r2SCAN with independent particles and HSE06's gap, at long wavelengths gives tetragonal YBiO2I2 in No. 99 (gap: HSE06, wavelength: 775, thickness: 500) a n(0) (IPA) of 2.39 and a static birefringence Δn (IPA) of 0.162. r2SCAN+rVV10 with independent particles and HSE06's gap, at long wavelengths predicts that monoclinic BaSrP2Se6 in No. 4 (gap: HSE06, wavelength: 589, thickness: 500) has a n(0) (IPA) of 2.44 and a static birefringence Δn (IPA) of 0.107. r2SCAN with independent particles and HSE06's gap, at long wavelengths gives cubic K2NaAlH6 in No. 225 (gap: HSE06, wavelength: 589, thickness: 500) a n(0) (IPA) of 1.73 and a static birefringence Δn (IPA) of 0.000. r2SCAN with independent particles and HSE06's gap, at long wavelengths gives orthorhombic KP4N7 in No. 62 (gap: HSE06, wavelength: 589, thickness: 500) a n(0) (IPA) of 1.93 and a static birefringence Δn (IPA) of 0.038. r2SCAN with independent particles and HSE06's gap, at long wavelengths predicts that SrHgO2 in C2/c (gap: HSE06, wavelength: 589, thickness: 500) has a n(0) (IPA) of 1.94 and a static birefringence Δn (IPA) of 0.244. r2SCAN+rVV10 with independent particles and HSE06's gap, at long wavelengths gives monoclinic Ba2SbBSe5 in No. 5 (gap: HSE06, wavelength: 589, thickness: 500) a n(0) (IPA) of 2.42 and a static birefringence Δn (IPA) of 0.245. r2SCAN+rVV10 with independent particles and HSE06's gap, at long wavelengths gives CoAuSe2Br4 in Fdd2 (gap: HSE06, wavelength: 589, thickness: 500) a n(0) (IPA) of 2.93 and a static birefringence Δn (IPA) of 0.215. r2SCAN+rVV10 with independent particles and HSE06's gap, at long wavelengths predicts that orthorhombic lead dihydroxide in No. 33 (gap: HSE06, wavelength: 589, thickness: 500) has a n(0) (IPA) of 1.98 and a static birefringence Δn (IPA) of 0.018. In experiments on Pb(OH)2 (orthorhombic, Pca21), the refractive index is 2.229 (at 589 nm). r2SCAN with independent particles and HSE06's gap, at long wavelengths predicts that orthorhombic lithium metaborate in No. 19 (gap: HSE06, wavelength: 193, thickness: 500) has a n(0) (IPA) of 1.64 and a static birefringence Δn (IPA) of 0.004. r2SCAN+rVV10 with independent particles and HSE06's gap, at long wavelengths predicts that orthorhombic BaAl4Te7 in No. 31 (gap: HSE06, wavelength: 450, thickness: 500) has a n(0) (IPA) of 2.66 and a static birefringence Δn (IPA) of 0.082. r2SCAN+rVV10 with independent particles and HSE06's gap, at long wavelengths predicts that orthorhombic CsLuHf2O6 in No. 71 (gap: HSE06, wavelength: 589, thickness: 500) has a n(0) (IPA) of 1.81 and a static birefringence Δn (IPA) of 0.087. r2SCAN+rVV10 with independent particles and G0W0's gap, at long wavelengths predicts that rhombohedral K4SeS2 in No. 166 (gap: G0W0, wavelength: 589, thickness: 500) has a n(0) (IPA) of 1.93 and a static birefringence Δn (IPA) of 0.569. r2SCAN with independent particles and G0W0's gap, at long wavelengths gives monoclinic potassium germanium trichloride in No. 11 (gap: G0W0, wavelength: 589, thickness: 500) a n(0) (IPA) of 1.70 and a static birefringence Δn (IPA) of 0.073. r2SCAN with independent particles and G0W0's gap, at long wavelengths predicts that orthorhombic Ca3As4 in No. 43 (gap: G0W0, wavelength: 589, thickness: 500) has a n(0) (IPA) of 3.30 and a static birefringence Δn (IPA) of 0.544. r2SCAN+U with independent particles and HSE06's gap, at long wavelengths predicts that MgCr2O4 in Fd-3m (gap: HSE06, wavelength: 589, thickness: 500) has a n(0) (IPA) of 1.98 and a static birefringence Δn (IPA) of 0.002. Experimentally, MgCr2O4 (Fd-3m) has a refractive index of 2.035 (magnesiochromite (spinel), at 589 nm). r2SCAN with independent particles and HSE06's gap, at long wavelengths predicts that Mg2CoH5 in I4mm (gap: HSE06, wavelength: 589, thickness: 500) has a n(0) (IPA) of 2.44 and a static birefringence Δn (IPA) of 0.303.